Formula; Symmetry; Case; Method; Remark; Result
PdAg2; Pnma; (001) surface, 4.5 Å film; BEEF-vdW; doubtful; density of states within about 0.2 eV of the Fermi energy 0.381 states/eV per atom
cubic TiMo2Al (110) surface; F-43m; 4.4 Å slab; vdW-DF-cx; -; density of states within about 0.2 eV of the Fermi energy 1.024 states/eV per atom
hexagonal ScAgSn (11-20) surface; P-6m2; 7.0 Å slab; WC; -; density of states within about 0.2 eV of the Fermi energy 0.800 states/eV per atom
tetragonal Nb3Pd2 (101) surface; I4/mmm; 11.0 Å slab; GGA-PBEsol; -; density of states within about 0.2 eV of the Fermi energy 0.973 states/eV per atom
Mg3In2Ga; -; (010) film, about 14 Å thick ({110} on the underlying tetragonal axes), with Al for the outermost Ga; r²SCAN; doubtful; density of states within about 0.2 eV of the Fermi energy 0.398 states/eV per atom
Ta2NbGe2; P4/mbm; (100) surface, 6.8 Å film; vdW-DF2; -; density of states within about 0.2 eV of the Fermi energy 1.014 states/eV per atom
IrTe5; -; (010) surface slab, roughly 8 angstroms thick; r²SCAN; -; density of states within about 0.2 eV of the Fermi energy 0.612 states/eV per atom
tetragonal YTiNbIr2 (100) surface; I-4m2; 4.3 Å slab; HSE06; -; density of states within about 0.2 eV of the Fermi energy 0.522 states/eV per atom
hexagonal Zr2NiZn3 (10-10) surface; P63/mmc; 4.4 Å slab; GGA-PBEsol; -; density of states within about 0.2 eV of the Fermi energy 1.002 states/eV per atom
rhombohedral CoCu2Al (11-20) surface; R3m; 3.9 Å slab; HSE06; -; "density of states within about 0.2 eV of the Fermi energy 0.234 states/eV per atom; spin polarization near the Fermi level 26.36 %; maximum atom-resolved spin moment 1.965 Bohr magnetons"
Sc3Au2CuZn3; P-62m; (10-10) surface, 12.2 Å film; vdW-DF; -; density of states within about 0.2 eV of the Fermi energy 0.842 states/eV per atom
hexagonal Zr3Rh2NiGa3 (10-10) surface; P-62m; 6.2 Å slab; BEEF-vdW; -; density of states within about 0.2 eV of the Fermi energy 0.945 states/eV per atom